Simulation summary

According to DFT-r2SCAN, ordered Hf₀.₅Ti₀.₅Nb (Fm-3m) has a V/N of 18.7 Å³/atom.
According to r2SCAN+rVV10, Cs2SiAsP (P-1) has a mass per unit volume of 3.98 g/cc, a signed distance to the hull of all other phases (positive above) of -1 meV/atom and a cohesive energy per atom of 3.23 eV per atom.
At the r2SCAN+rVV10 level, TaOI2 (C2/m) shows a static relative permittivity of 20.1.
At the DFT-r2SCAN level, Li2MgPb3 (P4/mmm) shows a V/N of 23.5 Å³/atom.
At the DFT-r2SCAN level, manganese diphosphide (MnP₂) (Pnnm) shows a highest magnetic moment on any atom of 1.68 μ_B, a net magnetization of 0.00 T, a magnitude of the spin polarisation P at the Fermi energy of 0.0 % and an energy of the lowest non-ferromagnetic order relative to the ferromagnetic state of -48 meV per magnetic atom.
According to DFT-r2SCAN, Pa₄N₆S (R-3m) has a formation enthalpy of -2.01 eV per atom.
According to DFT-r2SCAN, Nd₃B₂N₄ (Immm) (remark: 4f moments left out) has a total magnetic moment per atom of 0.00 μB/atom.
According to r2SCAN+rVV10, Mg₂TaN₃ (Cc) has a mass per unit volume of 7.28 g/cc, a signed distance to the hull of all other phases (positive above) of 10 meV/atom and a cohesive energy per atom of 5.76 eV per atom.
According to DFT-HSE06, Cs2BiCl3F2 (Cmcm) has a calculated band-gap energy of 5.02 eV.
At the DFT-HSE06 level, RhAs2 (P21/c) shows a calculated band-gap energy of 0.73 eV. In experiments on it, the optical gap is 1.15 eV (300 K, direct).
According to DFT-r2SCAN, Ti₂Mo₂AlC₃ MAX phase has a spin polarization of the current (negative for minority spin) of 0.0 %, a minimum plasma frequency over all directions of 2.26 eV, an intraband plasma frequency maximised over crystal directions of 2.97 eV, a ρλ of 21.7 10⁻¹⁶ Ω m², a ρλ along the best axis of 18.3 10⁻¹⁶ Ω m² and a worst-axis ρλ product of 34.8 10⁻¹⁶ Ω m².
At the DFT-r2SCAN level, LaPd₂Pt (P4/mmm) shows a formation enthalpy of -0.86 eV per atom.
According to DFT-r2SCAN, ordered Ga₀.₂Al₀.₈SbO₄ (Cmmm) has an electron effective mass for density of states calculations of 0.31 m₀, a smallest principal value of the conduction-band effective mass tensor of 0.27 m₀, a heaviest principal electron mass of 0.41 m₀, an energy separation to the next conduction band at the CBM of 0.95 eV, a hole density-of-states effective mass of 1.47 m₀ and an effective hole mass mh* along the direction of smallest mass of 1.07 m₀.
At the DFT-r2SCAN level, calcium zirconate (CaZrO₃) (R3c) shows a mass per unit volume of 4.50 g/cc, a signed distance to the hull of all other phases (positive above) of 12 meV/atom and a cohesive energy per atom of 6.84 eV per atom. As measured, CaZrO3 (perovskite type, Pnma) has a density of 4.621 g/cm³ (X-ray cell volume).
According to DFT-PBE, Pt₂NiGe (I4/mcm) (wavelength: 633, thickness: 10) has a chroma C* of 8, an integrated solar absorptance A_sol of an optically flat surface of 38 %, a daylight transmission through a film of thickness 10 nm of 12 % and a hyperbolic bandwidth of 0.00 eV.
At the r2SCAN+rVV10 level, yttrium metaborate (YB₃O₆) (Pca2₁) (remark: without LO-TO splitting) shows a maximum zone-center phonon frequency (no LO-TO splitting) of 1336 cm⁻¹.
According to HSE06+D3, GaSeBr (R3m) has a V/N of 26.5 Å³/atom.
At the r2SCAN+rVV10 level, Ba₂NbO₄ (I4/mmm) shows a mass per unit volume of 6.43 g/cc, a signed distance to the hull of all other phases (positive above) of 3 meV/atom, a cohesive energy per atom of 6.32 eV per atom and a DOS at the Fermi level of 0.29 per eV per atom.
At the DFT-r2SCAN level, K₂ZnO₂ (Cmc2₁) shows a mass per unit volume of 2.32 g/cc and a cohesive energy per atom of 3.15 eV per atom. In the lab, K2ZnO2 (orthorhombic, Ibam) shows a density of 3.36 g/cm³.
At the DFT-PBEsol level, tin(II) monofluorophosphate (SnPO₃F) (Cc) shows a highest longitudinal piezoelectric stress constant of 0.34 C m⁻², a hydrostatic piezoelectric charge coefficient of 14.3 pC/N, a largest squared coupling factor of the longitudinal thickness mode of 13.9 %, a maximum thickness-shear electromechanical coupling coefficient k² of 16.0 %, a largest transverse piezoelectric stress coefficient e31,f of a film clamped in plane of 0.25 C m⁻² and a maximum piezoelectric energy-harvesting FOM (e31,f)²/(ε_0ε_r) of 1.3 GPa.
According to r2SCAN+rVV10, Ba₂NbSbO₆ (R3) has a total magnetic moment per atom of 0.00 μB/atom.
According to r2SCAN+rVV10, ZrTe3 (P21/m) has a formation enthalpy of -0.83 eV per atom.
According to DFT-r2SCAN, TlCuZrSe₃ (Cmcm) has a me* of 0.70 m₀.
At the DFT-r2SCAN level, K₂PbSnO₃ (P2₁) shows a formation enthalpy of -1.49 eV per atom.
According to vdW-DF-cx, AcSI (P4/nmm) has a total magnetic moment per atom of 0.00 μB/atom.
According to DFT-PBEsol, Ti₂AsN (P6₃/mmc) has an electron-phonon resistivity at 300 K of 24.1 micro-ohm cm.
According to r2SCAN+D4, AsPS3 (C2) has a frequency of the lowest-lying optic mode at the zone centre of 52 cm⁻¹ and a highest Γ-point phonon frequency including LO–TO splitting of 493 cm⁻¹.
At the DFT-HSE06 level, K₂(ClF₄)(HF₂) (P2₁/c) shows a calculated minimum direct band gap of 5.94 eV, a mass per unit volume of 2.27 g/cc and a signed distance to the hull of all other phases (positive above) of 5 meV/atom.
According to DFT-r2SCAN, Y₂SnTe (R-3m) has a total magnetic moment per atom of 0.00 μB/atom.
At the DFT-r2SCAN level, ScRh2B2 (P31) shows a vF (rms) of 1.81 10⁵ m/s.
According to r2SCAN, from the Fermi surface, ordered CoGe₀.₅Si₀.₅ (P2₁) has a mean free-carrier plasma frequency ωpl of 0.93 eV.
According to DFT-HSE06, Hg₂As₃I (C2/c) has a calculated band-gap energy of 1.37 eV.